SevenNet-l3i5 (machine-learned potential) run on K3O4F (I4/mmm) finished: second-order elastic constant C44 = 7.49 GPa, Poisson's ratio (Voigt–Reuss–Hill average) = 0.267, longitudinal sound velocity v_l (polycrystalline) = 3.928 km s⁻¹, v_t (polycrystal) = 2.213 km s⁻¹, Debye temperature from elastic constants = 276.1 K
Stillinger-Weber (force field) run on Hg7S5Te2 (R3m) finished: second-order elastic constant C44 = 18.15 GPa, Poisson's ratio (Voigt–Reuss–Hill average) = 0.356, longitudinal sound velocity v_l (polycrystalline) = 3.224 km s⁻¹, v_t (polycrystal) = 1.524 km s⁻¹, Debye temperature from elastic constants = 169.7 K
rVV10 run on HfAg2Zn (Fm-3m) finished: second-order elastic constant C44 = 54.09 GPa, Poisson's ratio (Voigt–Reuss–Hill average) = 0.415
DFT-PBEsol run on PbSe (P63/mmc) finished: second-order elastic constant C44 = 39.94 GPa, Poisson's ratio (Voigt–Reuss–Hill average) = 0.301, longitudinal sound velocity v_l (polycrystalline) = 3.177 km s⁻¹, v_t (polycrystal) = 1.694 km s⁻¹, Debye temperature from elastic constants = 183.9 K [experiment: PbSe (Fm-3m): Poisson's ratio = 0.29 (300 K, from measured sound speeds, ultrasonic pulse-echo), longitudinal speed of sound = 3200 m/s (300 K, ultrasonic pulse-echo), transverse speed of sound = 1.75 km/s (300 K, ultrasonic pulse-echo), Debye temperature = 156 K (0 K)]
SevenNet-0 (machine-learned potential) run on BaRhSi3 (I4mm) finished: second-order elastic constant C44 = 26.32 GPa, Poisson's ratio (Voigt–Reuss–Hill average) = 0.380, longitudinal sound velocity v_l (polycrystalline) = 4.729 km s⁻¹, v_t (polycrystal) = 2.081 km s⁻¹, Debye temperature from elastic constants = 258.9 K
PET-OMAD-S (machine-learned potential) run on CuGa3P2Se2 (P-4m2) finished: second-order elastic constant C44 = 48.10 GPa, Poisson's ratio (Voigt–Reuss–Hill average) = 0.289, longitudinal sound velocity v_l (polycrystalline) = 4.963 km s⁻¹, v_t (polycrystal) = 2.703 km s⁻¹, Debye temperature from elastic constants = 326.6 K
DFT-PBEsol run on Sr6ZrSe8 (Fm-3m) finished: second-order elastic constant C44 = 19.65 GPa, Poisson's ratio (Voigt–Reuss–Hill average) = 0.241, longitudinal sound velocity v_l (polycrystalline) = 4.094 km s⁻¹, v_t (polycrystal) = 2.391 km s⁻¹, Debye temperature from elastic constants = 252.5 K
SevenNet-0 (machine-learned potential) run on GaB2P3 (P3m1) finished: second-order elastic constant C44 = 43.51 GPa, Poisson's ratio (Voigt–Reuss–Hill average) = 0.326, Vickers hardness (empirical model) = 7.077 GPa, longitudinal sound velocity v_l (polycrystalline) = 7.101 km s⁻¹, v_t (polycrystal) = 3.605 km s⁻¹, Debye temperature from elastic constants = 497.4 K
SevenNet-0 (machine-learned potential) run on Mg2Cu3As (R-3m) finished: second-order elastic constant C44 = 23.99 GPa, Poisson's ratio (Voigt–Reuss–Hill average) = 0.375, longitudinal sound velocity v_l (polycrystalline) = 4.769 km s⁻¹, v_t (polycrystal) = 2.135 km s⁻¹, Debye temperature from elastic constants = 288.9 K
SevenNet-0 (machine-learned potential) run on BaCuZnGa (R3m) finished: second-order elastic constant C44 = 11.33 GPa, Poisson's ratio (Voigt–Reuss–Hill average) = 0.347, longitudinal sound velocity v_l (polycrystalline) = 3.374 km s⁻¹, v_t (polycrystal) = 1.633 km s⁻¹, Debye temperature from elastic constants = 189.2 K
DFT-PBEsol run on YScSbAsO8 (I-4m2) finished: second-order elastic constant C44 = 61.12 GPa, frequency of the highest optical mode at Γ in the computed cell = 871.0 cm⁻¹, enthalpy of mixing ΔH_mix from the I-4m2 end members YScAs2O8 and YScSb2O8 = -7.672 meV per atom, Poisson's ratio (Voigt–Reuss–Hill average) = 0.328, longitudinal sound velocity v_l (polycrystalline) = 6.715 km s⁻¹, v_t (polycrystal) = 3.399 km s⁻¹
PET-OMat-S (machine-learned potential) run on TiCo2Al3 (P4/mmm) finished: second-order elastic constant C44 = 128.8 GPa, Poisson's ratio (Voigt–Reuss–Hill average) = 0.235, longitudinal sound velocity v_l (polycrystalline) = 7.146 km s⁻¹, v_t (polycrystal) = 4.205 km s⁻¹, Debye temperature from elastic constants = 588.7 K
MACE-MPA-0 (machine-learned potential) run on Hg2SnGeP4 (I-4) finished: second-order elastic constant C44 = 26.40 GPa, Poisson's ratio (Voigt–Reuss–Hill average) = 0.348, longitudinal sound velocity v_l (polycrystalline) = 3.966 km s⁻¹, v_t (polycrystal) = 1.913 km s⁻¹, Debye temperature from elastic constants = 220.7 K
PET-OMat-S+D3(BJ) (machine-learned potential) run on CdHg3Zn4Se8 (P3m1) finished: second-order elastic constant C44 = 16.88 GPa, Poisson's ratio (Voigt–Reuss–Hill average) = 0.343, longitudinal sound velocity v_l (polycrystalline) = 3.494 km s⁻¹, v_t (polycrystal) = 1.708 km s⁻¹, Debye temperature from elastic constants = 193.1 K
MACE-MPA-0 (machine-learned potential) run on BaLa2YRu (P4/mmm) finished: second-order elastic constant C44 = 15.20 GPa, Poisson's ratio (Voigt–Reuss–Hill average) = 0.322, longitudinal sound velocity v_l (polycrystalline) = 3.451 km s⁻¹, v_t (polycrystal) = 1.767 km s⁻¹, Debye temperature from elastic constants = 178.2 K
DFT-r2SCAN run on TiCo3Al2 (P4/mmm) (remark: doubtful) finished: second-order elastic constant C44 = 125.2 GPa, Poisson's ratio (Voigt–Reuss–Hill average) = 0.255, longitudinal sound velocity v_l (polycrystalline) = 7.019 km s⁻¹, v_t (polycrystal) = 4.026 km s⁻¹, Debye temperature from elastic constants = 581.7 K